First-principles data

Task: estimate the HSE06 result for an As substitutional on N (AsN) (site 2 of 2) in rhombohedral Hf8CN4 (No. 166) (1 in 8).
Answer: substitution energy E_sub 3.92 eV

Task: estimate the r²SCAN+SOC result for cubic platinum bismuth selenide PtBiSe (No. 198) (remark: doubtful: it includes the strain energy of another functional's geometry).
Answer: E_form -0.32 eV per atom

Q: What does PBEsol give for monoclinic tin silicide SnSi15 (No. 8)?
A: The calculated HOMO-LUMO gap is 0.000 eV.

Q: What does HSE06 give for the trigonal barium vanadium fluoride BaV2F6(10-11) surface (No. 162) (14.3 Å film) (remark: not the ground state)?
A: The magnetic moment per atom is 0.67 μ_B/atom.

Task: estimate the HISS result for the (100) surface of ZrIn2Al (I4/mmm) (4.1 Å film).
Answer: workfunction 4.03 eV

Task: estimate the vdW-DF2 result for the tetragonal intermetallic CaLa4Zn5(110) surface (No. 123) (10.4 Å film).
Answer: workfunction 3.32 eV

Task: estimate the HSE06 result for an O substitutional on N (ON) in rhombohedral Ti3HfC2N2 (No. 166) (1 in 8).
Answer: mean density of states in a window of roughly ±0.4 eV centred on EF 0.251 states/eV per atom

Task: estimate the r²SCAN result for a neutral C antisite on the Si site (CSi) (site 1 of 6) in monoclinic NbSi3C4 (No. 6) (32-atom cell, from the pure elements).
Answer: formation energy 4.92 eV

Task: estimate the BEEF-vdW result for the tetragonal hafnium selenide Hf4Se(100) surface (No. 122) (16.5 Å film).
Answer: workfunction 3.42 eV

Task: estimate the optB88-vdW result for a neutral Au vacancy in AuCu4Sn (F-43m) (24-atom cell, from the pure elements) (remark: doubtful: it includes the strain energy of another functional's geometry).
Answer: formation energy 0.45 eV

Task: estimate the r²SCAN+SOC result for a neutral vacancy on the N sublattice (VN) (site 1 of 2) in hexagonal Nb2CN (No. 187) (48-atom cell).
Answer: mean density of states in a window of roughly ±0.4 eV centred on EF 0.455 states/eV per atom

Q: What does v2-sregTM give for orthorhombic tantalum tungsten vanadium sulfide Ta2WVS8 (No. 25)?
A: The mean density of states in a window of roughly ±0.4 eV centred on EF is 0.382 states/eV per atom, the spin polarization near the Fermi level is -12.35 % and the largest atomic spin magnetic moment is 1.170 μB.

Task: estimate the r²SCAN result for the tetragonal intermetallic NbIr2(001) surface (No. 141) (12.0 Å film).
Answer: E_surf 3.04 J m-2

Q: What does MVS give for the trigonal Rb2Sb2Al2O7(10-11) surface (No. 164) (12.7 Å film)?
A: The VBM depth below vacuum is 5.04 eV.

Q: What does LDA give for hexagonal calcium palladium copper phosphide Ca2PdCuP2 (No. 187)?
A: The mean density of states in a window of roughly ±0.4 eV centred on EF is 0.363 states/eV per atom.

Task: estimate the r²SCAN+D3(BJ) result for tetragonal intermetallic BaSrGa2Al2 (No. 99).
Answer: mean density of states in a window of roughly ±0.4 eV centred on EF 0.273 states/eV per atom

Q: What does SevenNet-0+D3(BJ) (machine-learned potential) give for an atomically thin sheet of monoclinic TiHf2S4Se2 (No. 12) (2 layers)?
A: The cleaving energy is 0.47 J m-2.

Task: estimate the HSE06 result for a P substitutional on N (PN) (site 1 of 4) in orthorhombic titanium niobium tungsten nitride TiNbW4N6 (No. 25) (1 in 12).
Answer: mean density of states in a window of roughly ±0.4 eV centred on EF 0.337 states/eV per atom

Task: estimate the SCAN+rVV10 result for the orthorhombic intermetallic MoNi5(100) surface (No. 65) (3.6 Å film).
Answer: mean density of states in a window of roughly ±0.2 eV centred on EF 1.441 states/eV per atom

Q: What does MACE-MPA-0 (machine-learned potential) give for Mg3Pd3Ga2 (Cmcm)?
A: The volume per atom is 17.5 Å^3/atom.

Task: estimate the SCAN+rVV10 result for the tetragonal ScAsS(100) surface (No. 129) (10.9 Å film).
Answer: calculated band gap 0.61 eV

Task: estimate the r²SCAN result for the trigonal dilithium hexafluorozirconate(11-20) surface (7.5 Å film).
Answer: E_surf 1.00 J m-2

Q: What does PBEsol give for BaSrNH (Cm)?
A: The isotropic aggregate VP is 3.752 km/s, the vt (polycrystal) is 2.174 km/s and the θD from elastic constants is 263.1 K.

Task: estimate the HISS result for the (11-20) surface of rhombohedral calcium hafnium oxide (CaHfO3) (No. 148) (8.3 Å film).
Answer: VBM depth below vacuum 7.70 eV